Computed values

When tetragonal V<sub>4</sub>CrRu<sub>3</sub> (P4/mmm, tetragonal) (same cell size and shape as V<sub>4</sub>CrFe<sub>3</sub>) is calculated with r2SCAN meta-GGA, the mean density of states in a window of roughly ±0.2 eV centred on E<sub>F</sub> is 0.851 states/eV per atom.
When B2 CoGa (Pm-3m, cubic) is calculated with GW (G0W0 from PBE), the mean density of states in a window of roughly ±0.2 eV centred on E<sub>F</sub> is 0.680 states/eV per atom and the mean Fermi velocity ⟨v<sub>F</sub>⟩ is 2.192 10⁵ m/s.
We ran MS-B86bl on Mn2ZnGa (P4/mmm) and found that its mean density of states in a window of roughly ±0.2 eV centred on E<sub>F</sub> is 0.487 states/eV per atom, its mean Fermi velocity ⟨v<sub>F</sub>⟩ is 4.585 10⁵ m/s, its spin polarization near the Fermi level is -35.57 % and its largest local magnetic moment (spin contribution) is 2.842 μB.
We ran rMS-RPBEl on tetragonal TiNiCo<sub>2</sub> (P4/mmm, tetragonal) (at 7.5 gigapascals) and found that its mean density of states in a window of roughly ±0.2 eV centred on E<sub>F</sub> is 0.586 states/eV per atom, its mean Fermi velocity ⟨v<sub>F</sub>⟩ is 2.999 10⁵ m/s, its spin polarization near the Fermi level is -79.23 % and its largest local magnetic moment (spin contribution) is 1.152 μB.
When monoclinic TiSnS<sub>2</sub>Se<sub>2</sub> (Cm, monoclinic) (-0.8% strain applied along the [010] axis) is calculated with HISS, the mean density of states in a window of roughly ±0.2 eV centred on E<sub>F</sub> is 0.071 states/eV per atom.
When rhombohedral Au<sub>2</sub>Al<sub>2</sub>C<sub>3</sub> (R3m, rhombohedral) is calculated with AM05, the mean density of states in a window of roughly ±0.2 eV centred on E<sub>F</sub> is 0.418 states/eV per atom.
We ran DFT-LDA on orthorhombic MoPt (Pmma, orthorhombic) (-1% strain applied along the [100] axis) and found that its mean density of states in a window of roughly ±0.2 eV centred on E<sub>F</sub> is 0.756 states/eV per atom and its mean Fermi velocity ⟨v<sub>F</sub>⟩ is 3.629 10⁵ m/s.
When delafossite PdCoO2 (R-3m) (+1.2% shear strain between [1-100] and [0001]) is calculated with r2SCAN meta-GGA, the mean density of states in a window of roughly ±0.2 eV centred on E<sub>F</sub> is 0.133 states/eV per atom, the elastic strain energy is 0.286 meV per atom and the shear stress τ is 0.733 GPa.